Calculations on an La-decorated O vacancy (2 La for 2 adjacent Hf) near the interface of m-HfO2(001) on a-SiO2 (0.7 Å from interface 1 in m-HfO2) with HSE06 (remark: one site in one model; involves a charge at which the stack's own anions bond to each other; this method missed its lab check) yield a defect level (+2/0) measured from the valence band edge of monoclinic HfO2 of 0.53 eV.